Formula & Symmetry & Theory & Mean atomic volume [A^3/atom] \\
\hline
Y₂BiCu₃O₆ & #12 & HSE & 15.9 \\
CuHg₂AlSe₄ & #82 & r²SCAN & 25.3 \\